Simulation summary

Formula & Space group & Case & Functional & Energy at which optical absorption first reaches 10 per micrometre [eV] & Reflectivity R(λ = 589 nm) [%] & 589 nm refractive index & Optical extinction coefficient at a wavelength of 589 nm & 193 nm refractive index & Optical extinction coefficient at a wavelength of 193 nm \\
\hline
In2AlPAs2 & Pm & on the lattice of In2GaPAs2 & HSE06 & 2.585 & 30.61 & 3.459 & 0.242 & 1.586 & 2.709 \\